DFT results

La2OSeF2 (No. 166), iodine substituting for selenium (I_Se), site fraction 1/6 by DFT (r2SCAN) => M_tot per cell 1 μB, maximum atom-resolved spin moment 0.049 μB
PbTi3O7 (P21/m), Sc substituting for Ti (site 3 of 3), 1 in 12 by DFT (r2SCAN) (remark: doubtful: the moment doesn't fit the electron count, so bands are partly filled on this k-mesh) => M_tot per cell 0.778 μB, maximum atom-resolved spin moment 0.099 μB
HfVF6 (Fm-3m), Ti substituting for V, 1 in 4 by r2SCAN+rVV10 => M_tot per cell 11 μB, maximum atom-resolved spin moment 2.410 μB
Fe4LaSr3O12 (No. 229), neutral interstitial carbon (C_i), 40-atom host supercell by hybrid DFT (HSE06) (remark: doubtful) => M_tot per cell 38 μB
CaBa3Se4 (No. 65), arsenic substituting for selenium (As_Se) (next to 5 Ba and 1 Ca), site fraction 1/16 by SCAN+rVV10 => M_tot per cell 1 μB
Cd2OS (Pnma), Cu substituting for Cd (4-fold site), 1 in 16 by DFT (r2SCAN) => M_tot per cell 1 μB, maximum atom-resolved spin moment 0.514 μB
RuBaO4F (No. 12), neutral vacant fluorine site (Va_F), 28-atom host supercell by WC => M_tot per cell 5 μB, maximum atom-resolved spin moment 0.628 μB
thortveitite (Sc2Si2O7) (C2/m), Pb substituting for Sc, 1 in 6 by vdW-DF-cx => M_tot per cell 1 μB, maximum atom-resolved spin moment 0.253 μB
Mg3V2O8 (Cmce), Te substituting for Mg (site 2 of 2), 1 in 6 by DFT (r2SCAN) => M_tot per cell 2 μB, maximum atom-resolved spin moment 0.763 μB
Cu2BaO2 (No. 141), nickel substituting for copper (Ni_Cu), site fraction 1/12 by vdW-DF => M_tot per cell 1 μB, maximum atom-resolved spin moment 0.812 μB
Y2SSe2 (No. 63), neutral vacant yttrium site (Va_Y) (6-fold site), 30-atom host supercell by DFT (PBEsol) (remark: doubtful) => M_tot per cell 0.107 μB, maximum atom-resolved spin moment 0.015 μB
Ruddlesden-Popper ZrBa2O4, strontium substituting for zirconium (Sr_Zr), site fraction 1/5 by WC => M_tot per cell 2 μB, maximum atom-resolved spin moment 0.375 μB
Mg2Sn3ZnO6 (Pm), neutral Mg vacancy (site 1 of 2), 24-atom cell by r2SCAN+rVV10 (remark: doubtful: the moment doesn't fit the electron count, so bands are partly filled on this k-mesh) => M_tot per cell 0.964 μB, maximum atom-resolved spin moment 0.172 μB
InSiTe3 (No. 162), rhenium substituting for silicon (Re_Si), 16.7% Re substitution by hybrid DFT (HSE06) => M_tot per cell 1 μB, maximum atom-resolved spin moment 0.743 μB
Al2Ga3InP6 (No. 5), neutral native phosphorus interstitial (P_i), 36-atom host supercell by DFT (r2SCAN) => M_tot per cell 1 μB, maximum atom-resolved spin moment 0.192 μB
Mg3MoO6 (R3), neutral Mg-on-Mo antisite, 70-atom cell by optB88-vdW => M_tot per cell 4 μB, maximum atom-resolved spin moment 0.424 μB
FeNaCs2Cl6 (No. 139), bromine substituting for chlorine (Br_Cl), site fraction 1/18 by r2SCAN+rVV10 => M_tot per cell 15 μB, maximum atom-resolved spin moment 4.066 μB
15R-SiC, tungsten substituting for silicon (W_Si) (site 4 of 5), site fraction 1/35 by OFR2 => M_tot per cell 2 μB, maximum atom-resolved spin moment 1.248 μB
chalcopyrite GaAgTe2, ruthenium substituting for silver (Ru_Ag), site fraction 1/8 by DFT (PBEsol) (remark: doubtful) => M_tot per cell 0.100 μB, maximum atom-resolved spin moment 0.041 μB
BaPdI4O12 (P1), F substituting for O (site 4 of 12), 4.17% F by WC => M_tot per cell 1 μB, maximum atom-resolved spin moment 0.404 μB
RhPCl2, silicon substituting for phosphorus (Si_P) in a sheet, site fraction 1/9 by DFT (r2SCAN) => M_tot per cell 1 μB, maximum atom-resolved spin moment 0.192 μB
hexagonal LiO, titanium substituting for lithium (Ti_Li) (site 2 of 2), site fraction 1/16 by DFT-LDA => M_tot per cell 3 μB, maximum atom-resolved spin moment 0.259 μB
MgCd2ZnSe4 (Pm), neutral H interstitial, 32-atom cell by DFT (PBEsol) => M_tot per cell 0.926 μB, maximum atom-resolved spin moment 0.130 μB
CaSeO4 (No. 64), vanadium substituting for selenium, site fraction 1/4 by SOGGA => M_tot per cell 1 μB, maximum atom-resolved spin moment 0.197 μB
cation-ordered rock-salt NbLi3O4, molybdenum substituting for niobium (Mo_Nb), site fraction 1/4 by DFT (r2SCAN) => M_tot per cell 1 μB
ringwoodite (Mg2SiO4), arsenic substituting for silicon (As_Si), site fraction 1/8 by r2SCAN+rVV10 => M_tot per cell 1 μB, maximum atom-resolved spin moment 0.177 μB
SnIn2Br2I2 (No. 2), neutral tin on the indium site (Sn_In), 35-atom host supercell by hybrid DFT (HSE06) (remark: doubtful) => M_tot per cell 0.250 μB, maximum atom-resolved spin moment 0.035 μB
MnCdTl2F6 (No. 225), neutral manganese on the thallium site (Mn_Tl), 30-atom host supercell by vdW-DF-cx => M_tot per cell 19 μB, maximum atom-resolved spin moment 4.556 μB
CdPb2SeTe2 (No. 164), arsenic substituting for tellurium (As_Te), site fraction 1/8 by DD-PBE0 (remark: doubtful) => M_tot per cell 0.500 μB, maximum atom-resolved spin moment 0.057 μB
Sr3V2O8 (R-3m), Br substituting for O (2-fold site), 1 in 16 by EV93 => M_tot per cell 1.002 μB, maximum atom-resolved spin moment 0.895 μB
Bi2Si3O9 (No. 176), gold substituting for silicon (Au_Si), site fraction 1/6 by BEEF-vdW => M_tot per cell 0.998 μB, maximum atom-resolved spin moment 0.260 μB
Co8NbTa3 (No. 156), iridium substituting for cobalt (Ir_Co) (site 3 of 4), site fraction 1/24 by DFT (r2SCAN) (remark: doubtful) => M_tot per cell 40.49 μB